{"compound": "amorphous indium zinc oxide with an atomic In:Zn ratio of 5:1", "system": "O atom (neighbours Zn at 2.11 Å (which has 5 O), In at 2.14 Å (6 O), In at 2.16 Å (5 O), In at 2.23 Å (6 O)), quenched sample no. 6, free of defects, convolved with a 1 eV broadening function, energies calibrated on the observed peak of ZnO", "method": "r2SCAN with a full core hole", "remark": "not checked against measurements; a learned potential made the glass", "oxygen K-edge photoabsorption cross section at peak 1 of 3 [Mb]": 1.18, "cross section at the 2nd of 3 maxima in the O K-edge NEXAFS [Mb]": 0.72, "O K-edge absorption cross section at the 3rd of 3 peaks [Mb]": 0.43}
{"compound": "α-cristobalite SiO2(101) with 4.9 single silanols per nm²", "system": "band of the antisymmetric N-H stretch of weakly hydrogen-bonded NH2 bonded to N (one mode per cell) at the reacting site after the step O-MoCl4* + N2H4 → O-MoCl3(NHNH2)* + HCl (earlier: MoCl5 binds at O-H and loses Cl as HCl), 1.6 nm² cell", "method": "r2SCAN+rVV10", "remark": "not checked against measurements; the product may have lower forms", "infrared intensity per cell for polarization perpendicular to the surface [km/mol]": 0.9}
{"compound": "the aqueous cleavage of the Si-O bond of Si(OH)3-OAs(OH)2 (a cluster model of arsenic-doped oxide) by H2F3⁻", "system": "3 further explicit waters, etchant at 1 mol/L, associative path", "method": "LC-ωPBE-D3(BJ)/SMD//B3LYP-D4", "remark": "this method missed its lab check; the change with temperature is unreliable", "decadic logarithm of the Eyring–Polanyi rate per bond in s⁻¹ at 80 °C with etchant at 1 mol dm⁻³": 2.8}
{"compound": "Hf(NEtMe)4 adsorbed on Ge(100)-(2×1), with one Cl on each dimer atom", "system": "molecular adsorption, coverage 0.39 nm⁻²", "method": "HSE06-D3//r2SCAN+rVV10", "remark": "not checked against measurements; the gap nearly closes, so it's sensitive to the cell and method; at best metastable, as a reacted form is lower in r2SCAN+rVV10", "binding energy to the surface (negative if bound) [eV]": -0.71}
{"compound": "IrAl", "space_group": "Pm-3m, #221", "system": "vacancy-mediated tin diffusion, substitutional on the Al site, paired with V_Al", "method": "optB86b-vdW on r2SCAN geometries", "remark": "not checked against measurements; an upper bound; activation energies built on it missed their lab check", "activation energy for migration in three dimensions [eV]": 1.99, "energy of the highest solute–vacancy exchange transition state above the lowest-energy solute–vacancy pair [eV]": 1.88}
{"compound": "BeSe", "space_group": "F-43m, #216", "system": "under [110] uniaxial tensile stress", "method": "r2SCAN meta-GGA", "length of the most stretched Be–Se bond at 12.5% tensile strain [Å]": 2.370, "length of the most stretched Be–Se bond at 15% tensile strain [Å]": 2.400, "length of the most stretched Be–Se bond at 17.5% tensile strain [Å]": 2.432, "length of the most stretched Be–Se bond at 20% tensile strain [Å]": 2.466, "length of the most stretched Be–Se bond at 22.5% tensile strain [Å]": 2.500, "length of the most stretched Be–Se bond at 25% tensile strain [Å]": 2.536}
{"compound": "amorphous gallium zinc oxide with an atomic Ga:Zn ratio of 1:2", "system": "Zn atom (bonded to 4 O; 3.95 Å from the defect) at an O vacancy holding one H (charge +1; as H on metal; the missing O was bonded to 1 Ga and 2 Zn; nearest metals Ga at 1.8 Å, Zn at 1.9 Å, Zn at 2.6 Å, Zn at 3.4 Å and Ga at 3.4 Å)", "method": "r2SCAN meta-GGA", "remark": "such values missed their lab check; a learned potential made the glass", "⁶⁷Zn C_Q [MHz]": 15.5, "asymmetry parameter η of the electric field gradient tensor": 0.38}
{"compound": "regular As-As bond near the Al2O3/As-terminated GaAs(001) interface", "system": "1.0 Å into the GaAs from interface 1, the upper As-terminated (001) face of GaAs against Al2O3, total charge 0, reaction: among the atoms of As-As + HF, a step that breaks As-H and forms As-H", "method": "RPBE", "remark": "one path at one site in one model; not checked against measurements", "initial-state energy relative to the isolated neutral site and gas-phase HF [eV]": -1.19, "energy of the final state with respect to the neutral site plus free HF [eV]": -0.70}
{"compound": "TiSi(210) (Si/Ti termination) with one Ti atom 5.1 Å below the surface replaced by Si", "system": "axes b < c < a", "method": "RPBE on rescaled rev-vdW-DF2 geometries", "remark": "the same calculation in rev-vdW-DF2 missed its lab check on pure metals", "E_sub (Si replacing Ti, solid Si and Ti as references) [eV]": 3.81}
{"compound": "rock salt-type AlN:Ga,La (4.17% Ga, 4.17% La, relative to all cations)", "system": "0 GPa, Al44Ga2La2N48 quasirandom supercell, single configuration", "method": "r2SCAN meta-GGA", "remark": "the same calculation in r2SCAN+rVV10 missed its lab check", "energy relative to the wurtzite phase [meV per formula unit]": 481.1}
{"compound": "Ir(CH2CHCH2)(CO)3* → Ir(CH2CHCH2)(CO)2* + CO* on NH-precovered Ir(211) (7.7 NH/nm²)", "system": "surface cell area 1.82 nm²", "method": "r2SCAN+rVV10//rev-vdW-DF2", "remark": "the same calculation in rev-vdW-DF2 missed its lab check on clean surfaces' barriers; an adsorbed state may be short-lived; it may split as it lands", "Ea from the adsorbed reactant [eV]": 0.01}
{"compound": "NbN", "space_group": "P-6m2, #187", "system": "vacancy-mediated potassium diffusion, substitutional on the Nb site, paired with V_Nb", "method": "r2SCAN meta-GGA", "remark": "not checked against measurements; a structure wasn't relaxed in its final electronic state; activation energies built on it missed their lab check", "in-plane migration barrier, (001) plane [eV]": 3.07, "upper bound on the migration barrier for three-dimensional diffusion [eV]": 3.46, "energy of the highest solute–vacancy exchange transition state above the lowest-energy solute–vacancy pair [eV]": 0.33}